First-principles data

We ran r²SCAN on neutral Vac_Cs in Cs2Li2ThSe4 (C2/m, monoclinic) (pure-element reservoirs, 27-atom supercell) and found that its formation energy is 3.65 eV.
We ran r2SCAN+SOC on neutral Vac_Si in ScZrSi (P4/nmm, tetragonal) (pure-element reservoirs, 24-atom supercell) and found that its formation energy is 3.29 eV.
When neutral Vac_Zr (site 1 of 3) in HfZr5C5 (P-1, triclinic) (pure-element reservoirs, 33-atom supercell) is calculated with r2SCAN+SOC (remark: doubtful: it includes the strain energy of another functional's geometry), the formation energy is 5.41 eV.
We ran GGA-PBEsol on neutral Vac_N (site 3 of 3) in ordered Sc0.8In0.2N (R-3m, rhombohedral) (pure-element reservoirs, 30-atom supercell) and found that its formation energy is 1.95 eV.
When neutral Fe_Co in Fe4CoAl2 (R-3m, rhombohedral) (pure-element reservoirs, 28-atom supercell) is calculated with HSE (remark: doubtful: it includes the strain energy of another functional's geometry), the formation energy is 0.50 eV.
When neutral Vac_Co in CoNi3Cu4 (Cmm2, orthorhombic) (pure-element reservoirs, 32-atom supercell) is calculated with r²SCAN, the formation energy is 0.94 eV.
When a neutral Mo vacancy in Y3MoC3 (Cmcm) (28-atom cell, from the pure elements) is calculated with HSE (remark: doubtful: it includes the strain energy of another functional's geometry), the formation energy is 5.60 eV.
When neutral Cu_i in antiperovskite Na3TeH (pure-element reservoirs, 40-atom supercell) is calculated with vdW-DF2 (remark: doubtful: it includes the strain energy of another functional's geometry), the formation energy is 2.87 eV.
When neutral Vac_W in WNbS4 (P-6m2, hexagonal) (pure-element reservoirs, 24-atom supercell) is calculated with r2SCAN+rVV10 (remark: doubtful: it includes the strain energy of another functional's geometry), the formation energy is 6.35 eV.
When neutral Vac_Ge (next to 1 Mo, 5 Si and 4 W) in ordered W0.75Mo0.25GeSi (P4mm, tetragonal) (pure-element reservoirs, 48-atom supercell) is calculated with GGA-PBEsol, the formation energy is 1.92 eV.
We ran SCAN+rVV10 on a neutral Ni interstitial in La2Ni4AgP3 (P-4m2) (30-atom cell, from the pure elements) (remark: doubtful: it includes the strain energy of another functional's geometry) and found that its formation energy is 0.91 eV.
When neutral Vac_Pt (next to 6 Pt, 5 Rh and 1 Ru) in RuRh2Pt6 (C2/m, monoclinic) (pure-element reservoirs, 36-atom supercell) is calculated with HSE (remark: doubtful: it includes the strain energy of another functional's geometry), the formation energy is 1.23 eV.